Computed values

According to HSE06 with spin-orbit coupling where it matters, at 300 K, Ca<sub>3</sub>CdMgO<sub>5</sub> (space group Cm, #8) has an electron density-of-states effective mass (HSE06) of 0.40 m_0.